DFT results

Calculations on the initial uptake of ZrCl4 after the inhibitor (dimethylamino)trimethylsilane (100 Pa; a layer with a one-molecule gap in each cell wherever it stays) on clean TiN(100) versus amorphous SiO2 with a surface OH density of 4.1 per nm² (precursor partial pressure 10 Pa) with transition-state theory on optB88-vdW//r2SCAN+rVV10 (no better than guessing on published processes) (remark: r2SCAN+rVV10 missed its lab check on sticking probabilities; first steps on ideal surfaces, not a film's selectivity; one patch of a glass that a learned potential made; the slab has a lower form; this approach missed its lab check on selectivity; uptake on SiO2 may be too high; uptake on TiN(100) may be too high) yield a log10(rate on TiN(100) / rate on SiO2) at 150 °C of 0.2 and a log10(rate on TiN(100) / rate on SiO2) at 250 °C of 0.7.